crystal & case & theory & density of electronic states g(E) within roughly 0.2 eV on either side of the Fermi level [states/eV per atom] \\
\hline
WSi2C3 & (010)-oriented film, slab thickness of about 14 Å, surface indexed in the ordered cell & DFT-PBEsol & 0.322 \\